| compound | space group | functional | result |
|---|---|---|---|
| C20H14N4 | P-1 | r²SCAN+rVV10 | m* of holes at 8° from the c-axis 1.8 m₀; hole eff. mass (8° from bc-plane normal) 6.4 m₀; hole effective mass at 4° from the b axis 10 m₀ |
| BiNbNiSe3 | P21/m | HSE06 | calculated bandgap energy 0.00 eV |